DFT results

* C2H9BKN [P2_1/c], substitutional Si on the N site: DD-RSH-CAM ε(+/0) − E_v 2.71 eV, E_c − ε(+/0) 4.80 eV, ε(0/-) − E_v 5.36 eV, E_c − ε(0/-) 2.16 eV